Computed values

tetragonal La2Bi2TeSe (space group No. 99) by r2SCAN+rVV10 -> CIE 1976 lightness 64, color coordinate a* 1, CIELAB b* -4, colour coordinate C* (CIELAB) 4
Sc4Pt3Ga (space group R-3m) by r2SCAN meta-GGA -> CIE 1976 lightness 69, color coordinate a* 7, CIELAB b* 15, colour coordinate C* (CIELAB) 16
orthorhombic Rh3PdGa4 (space group No. 47) by r2SCAN meta-GGA -> CIE 1976 lightness 73, color coordinate a* 1, CIELAB b* 2, colour coordinate C* (CIELAB) 2
tetragonal Ca5MgGa4 (space group No. 123) by r2SCAN meta-GGA -> CIE 1976 lightness 82, color coordinate a* 3, CIELAB b* 4, colour coordinate C* (CIELAB) 5
tetragonal SrNi4Sn6 (space group No. 121) by r2SCAN meta-GGA -> CIE 1976 lightness 79, color coordinate a* -1, CIELAB b* 0.00, colour coordinate C* (CIELAB) 1
orthorhombic LaPd2In5 (space group No. 71) by r2SCAN meta-GGA -> CIE 1976 lightness 83, color coordinate a* -1, CIELAB b* 3, colour coordinate C* (CIELAB) 3
orthorhombic Sr2GaBiSb (space group No. 59) by r2SCAN+rVV10 -> CIE 1976 lightness 69, color coordinate a* 2, CIELAB b* 4, colour coordinate C* (CIELAB) 5
SrIr2SnSb (space group P4/nmm) by r2SCAN meta-GGA -> CIE 1976 lightness 75, color coordinate a* -2, CIELAB b* 7, colour coordinate C* (CIELAB) 7
Ti8ON4 (space group P-4m2) by r2SCAN meta-GGA -> CIE 1976 lightness 79, color coordinate a* 1, CIELAB b* 2, colour coordinate C* (CIELAB) 3
rhombohedral PaSc3Tc3 (space group No. 160) by r2SCAN meta-GGA -> CIE 1976 lightness 79, color coordinate a* 0.00, CIELAB b* 0.00, colour coordinate C* (CIELAB) 0.00
tetragonal CaIr2Al2 (space group No. 127) by r2SCAN meta-GGA -> CIE 1976 lightness 78, color coordinate a* -4, CIELAB b* 8, colour coordinate C* (CIELAB) 8
rhombohedral Ni3AgSi6 (space group No. 166) by r2SCAN meta-GGA -> CIE 1976 lightness 76, color coordinate a* -2, CIELAB b* 3, colour coordinate C* (CIELAB) 4
BiIn2SbTe4 (space group P2/m) by r2SCAN+rVV10 -> CIE 1976 lightness 85, color coordinate a* 4, CIELAB b* -7, colour coordinate C* (CIELAB) 8
tetragonal MgTiIrIn (space group No. 99) by r2SCAN meta-GGA -> CIE 1976 lightness 78, color coordinate a* 1, CIELAB b* -2, colour coordinate C* (CIELAB) 2
orthorhombic NiRhSn2 (space group No. 26) by r2SCAN meta-GGA -> CIE 1976 lightness 77, color coordinate a* 2, CIELAB b* 3, colour coordinate C* (CIELAB) 4
Ag2ScZr2S6 (space group P-31m) by r2SCAN meta-GGA -> CIE 1976 lightness 64, color coordinate a* -2, CIELAB b* 0.00, colour coordinate C* (CIELAB) 2